r²SCAN gives Ti impurity in NTa (No. 189) (element-rich limits at μ_i = μ_i(pure element) or where a vacancy formation energy reaches zero, other compounds neglected) (remark: this method missed its lab check; may not be converged with the cell's size; this route is in doubt) an equilibrium activation energy of diffusion by Ta vacancies, from its most stable site (Ta-rich) of 6.84 eV and an equilibrium activation energy of diffusion by Ta vacancies, from its most stable site (N-rich) of 4.14 eV.
rev-vdW-DF2 gives atomic carbon adsorbed on rhodium (211) with CO preadsorbed at 9.4 per nm² (lateral cell area: 1.07 nm²) a net Bader charge on the adsorbate of -0.51 e, a work function change on adsorption of -0.05 eV and a highest harmonic wavenumber of the adsorbate of 639 cm-1.
HSE06 ΔSCF on r2SCAN+rVV10 geometries gives an In atom (in CH2In; bonded to C, and to 2 O of the surface) of the adsorbed product of the step O-InMe2* → O-In(CH2)* + CH4 (earlier: InMe3 binds at O-H and loses Me as CH4) on OH-terminated α-cristobalite SiO2(101) bearing 4.9 single Si–OH groups per square nanometer (surface concentration Γ = 0.61 nm⁻²) (remark: not checked against measurements; the product may have lower forms) a core-level In 3d5/2 binding-energy shift (relative to In bonded to 3 C in gaseous InMe3) of 0.49 eV.
r²SCAN gives a H–vacancy defect pair (H_i–Va_O) in cubic O3Y2 (No. 206) (charge +1, atom: O with 4 Y at 2.18 to 2.35 Å, 4.6 Å from the defect) (remark: the H fills the vacancy) a Bader charge of O (ground state) of -1.45 e and a change in the Bader charge of O (from the perfect crystal) of 0.02 e.